First-principles data

Compound, Symmetry, Theory, Result
GaCsPH, P3m1, LDA, hole conductivity effective mass (directional harmonic mean) 0.401 m0; Voigt–Reuss–Hill shear modulus 26.59 GPa; isotropic Young's modulus in the Voigt–Reuss–Hill (VRH) scheme 66.11 GPa; elastic modulus C11 97.72 GPa; elastic modulus C12 26.27 GPa
AlHgTeBr, P3m1, PBEsol, aggregate shear-wave velocity VS 1.174 km s⁻¹; Debye temperature from elastic wave velocities 120.7 K